When tetragonal CaPbTe2 [P4/mmm] is calculated with r2SCAN+rVV10, the density is 6.28 g/cm³, the energy above competing phases is 8 meV/atom and the cohesive energy is 3.78 eV/atom. When tetragonal Cs2SnI2Cl4 [I4/mmm] is calculated with r2SCAN+rVV10, the formation energy is -1.60 eV per atom.